Al5Sb3Te3 (Pmm2, No. 25), neutral Al vacancy defect (Vac_Al)
functional: r2SCAN
remark: unsure
total magnetic moment change ΔM upon vacancy formation: 0.00 Bohr magnetons

Bi4GeSe7 (P-3m1), neutral Se vacancy
functional: r2SCAN+D4
total magnetic moment change ΔM upon vacancy formation: 0.00 Bohr magnetons

K4MnF6 (R-3c, No. 167), neutral Mn vacancy defect (Vac_Mn)
functional: r2SCAN+U
total magnetic moment change ΔM upon vacancy formation: -7 Bohr magnetons

brownmillerite barium indate, neutral O vacancy defect (Vac_O)
functional: r2SCAN
total magnetic moment change ΔM upon vacancy formation: 0.00 Bohr magnetons

Ag2InGaTe2Se2 (C2, No. 5), neutral Se vacancy defect (Vac_Se)
functional: r2SCAN
total magnetic moment change ΔM upon vacancy formation: 0.00 Bohr magnetons

HgPt2S3 (R-3m, No. 166), neutral S vacancy defect (Vac_S)
functional: r2SCAN+rVV10
total magnetic moment change ΔM upon vacancy formation: 0.00 Bohr magnetons

Mg4CdSe5 (I-4), neutral Se vacancy
functional: r2SCAN+rVV10
total magnetic moment change ΔM upon vacancy formation: 0.00 Bohr magnetons

InAsTe3 (R3m, No. 160), neutral As vacancy defect (Vac_As)
functional: r2SCAN+rVV10
total magnetic moment change ΔM upon vacancy formation: 0.00 Bohr magnetons

lead-tin yellow type I (P42/mbc, No. 135), neutral O vacancy defect (Vac_O)
functional: r2SCAN+rVV10
total magnetic moment change ΔM upon vacancy formation: 0.00 Bohr magnetons

vanadium antimonate (I41md, No. 109), neutral O vacancy defect (Va_O)
functional: r2SCAN
total magnetic moment change ΔM upon vacancy formation: -2 Bohr magnetons

Cu4Au5 (I4/mmm), neutral Cu vacancy
functional: r2SCAN
total magnetic moment change ΔM upon vacancy formation: 0.00 Bohr magnetons

Y4InN3 (P63/mmc, No. 194), neutral N vacancy defect (Vac_N)
functional: r2SCAN
total magnetic moment change ΔM upon vacancy formation: 0.00 Bohr magnetons

Zr4N5 (I4/m), neutral N vacancy
functional: r2SCAN
total magnetic moment change ΔM upon vacancy formation: 0.88 Bohr magnetons

C36 MgNi2 (P63/mmc), neutral Ni vacancy
functional: r2SCAN
total magnetic moment change ΔM upon vacancy formation: 0.31 Bohr magnetons

Mg2CdTe3 (P3m1, No. 156), neutral Cd vacancy defect (Vac_Cd)
functional: r2SCAN+rVV10
total magnetic moment change ΔM upon vacancy formation: 0.00 Bohr magnetons

Hf5NbC5 (C2/m), neutral C vacancy
functional: r2SCAN
total magnetic moment change ΔM upon vacancy formation: 0.00 Bohr magnetons